* hybrid organosilica glass (SiCOH) with CH2 substituted for one in four bridging oxygens (simulation cell Si32C16O48H32), reaction Si-O + H2S → Si-SH + H-O of one molecule with one Si-O bond, initial state with the molecule beside one typical 1.62 Å bond, which joins the target Si (neighbors: 3 O, 1 C) to the leaving O (neighbors: 2 Si, bond angle 133°): r2SCAN+rVV10 (remark: the glass is a bond-switching model) internuclear distance r between the attacked silicon and the leaving oxygen 1.63 Å, distance from the molecule-derived S to the attacked Si site 4.92 Å, S(molecule)–H(transferred) distance 1.34 Å, interatomic distance between the departing O and the migrating H 2.94 Å
* amorphous In-Ga-Zn oxide (In:Ga:Zn = 2:1:3), O atom (bonded to 2 Ga and 1 Zn; 2.43 Å from the defect) at an O vacancy (charge +2; the missing O was bonded to 3 In and 1 Ga; nearest metals In at 2.2 Å, In at 2.3 Å, In at 2.5 Å, Ga at 2.6 Å and Ga at 3.1 Å): r²SCAN (remark: such values missed their lab check; a learned potential made the glass) ¹⁷O C_Q 4.57 MHz, asymmetry η_Q of the quadrupole coupling tensor 0.57
* bare (110)-oriented tungsten surface, ordered monolayer of the carboxylic acid C12H24O3 (R-COOH → RCOO* + ½ H2, R = 11-hydroxyundecyl), 4.72 molecules/nm², 1 per cell: BEEF-vdW on rev-vdW-DF2 geometries (remark: not checked against measurements; a carboxylate has bent over, and binds through its carbon too) average reaction energy per adsorbate (uncoated surface and gas as reference, negative = favourable) -2.41 eV
* initially bare Si(100), with buckled dimers (p(2×2)), after adding 13.5 F per nm², one impact of a neutral 25 eV He atom, incident along the normal, on a line that passes 0.72 Å from F 1.0 Å above the top and 1.81 Å from Si 0.2 Å below the top, slab at 0 K: r2SCAN molecular dynamics (remark: not checked against measurements; one trajectory, not a mean) kinetic energy of the scattered He 6.69 eV, percentage of initial kinetic energy retained by the reflected helium 26.7 %, final polar angle of the scattered He atom relative to the surface normal 40 deg, change in flight direction of the He projectile on reflection 140 deg
* amorphous GaZnO_x (Ga/Zn = 1/5), Zn atom (bonded to 4 O; 2.82 Å from the defect) at an O vacancy (charge 0; the missing O was bonded to 1 Ga and 3 Zn; nearest metals Ga at 1.5 Å, Zn at 1.6 Å, Zn at 2.7 Å, Zn at 2.8 Å and Zn at 3.1 Å): HSE06 on r2SCAN geometries (remark: such values missed their lab check; a learned potential made the glass) QCC C_Q for Zn-67 -28.5 MHz
* CF2/TiO2-terminated tetragonal SrTiO3(001) (clean), coverage 0.83 × 10¹⁴ cm⁻², molecular state: HSE06-D3//r2SCAN+rVV10 (remark: not checked against measurements; the real surface's reconstruction is left out; at best metastable, as a reacted form is lower in r2SCAN+rVV10) adsorption energy E_ads (negative = exothermic) -2.35 eV
* wurtzite aluminium nitride [No. 186], defect pair of magnesium incorporated on the aluminum sublattice and zinc incorporated on the aluminum sublattice, charge -1, spin 1/2, about Cs symmetry, nucleus: Al with 4 N at 1.85 to 1.91 Å, 2.97 Å from the atom with the most spin: HSE (remark: the isotropic part lacks core polarization) a_iso(²⁷Al) 3.19 MHz, ²⁷Al anisotropic hyperfine constant b (A∥ = a + 2b) 0.36 MHz
* iridium(IV) oxide [No. 136], Re in solid solution, chemical-potential range limited by precipitation of the pure elements or by vacancies forming spontaneously, without other compounds as competing phases: PBEsol on r2SCAN geometries (remark: the same calculation in r2SCAN missed its lab check; this route is in doubt) equilibrium activation energy Q for diffusion via Ir vacancies in the Ir-rich limit, measured from its lowest-energy site 6.90 eV, equilibrium activation energy Q for diffusion via Ir vacancies in the O-rich limit, measured from its lowest-energy site 4.25 eV
* surface-hydroxylated m-ZrO2(-111) (4.5 OH_br/nm²), Cl atom (bonded to Al, and to Zr of the surface; accepting an H bond from O) of intact adsorbed AlCl3, areal coverage of 0.75 per square nanometer: r2SCAN ΔSCF on r2SCAN+rVV10 geometries (remark: its lab check passed, but had no case like this; a bond of the surface opens) Cl 2p3/2 core ionization energy (relative to the vacuum level of the surface with no adsorbate, calibrated using one experimental peak) 203.87 eV
* Si36O75H6 model of amorphous SiO2 with a 1:6 OH-to-Si ratio, reaction Si-O + HBr → Si-Br + H-O of one molecule with one Si-O bond, breaking one 1.64 Å bond, chosen for its low saddle-point energy, between an attacked Si with 4 O ligands and a leaving O linking 2 Si at an angle of 125°: rev-vdW-DF2 on r2SCAN+rVV10 geometries (remark: the same calculation in r2SCAN+rVV10 missed its lab check on reaction energies; the glass is a bond-switching model) energy of reaction from the separated gas molecule and glass, negative when energetically favored 0.30 eV
* ScF3(100) at its fivefold site, ligand transfer F* + SiCl4 → Cl* + SiFCl3, which hands Cl to a top Sc atom (originally bonded to 5 F), 1.62 nm² cell: r2SCAN+rVV10 d(Cl–Sc) of the new bond in the product 2.66 Å
* Ti2N [P42/mnm], added Ge atom, having taken the site of one N, which it pushed off: r²SCAN μ(Ge) 0 μ_B, Ω_rel 21.4 Å³, minimum Ge-Ti distance 2.29 Å